First-principles data

- the Si vacancy on Si-terminated C11b MoSi2(101), ideal cut, lowest-energy termination: RPBE (remark: the same calculation in r2SCAN missed its lab check on pure metals' adatoms; this ideal face wouldn't be stable in equilibrium; may not be converged with the cell's size) sum of formation and migration energies for diffusion along [010], stoichiometric composition at 300 °C 2.51 eV, Ea of diffusion ⊥ [010], formation energy included, stoichiometric crystal at 300 °C 2.86 eV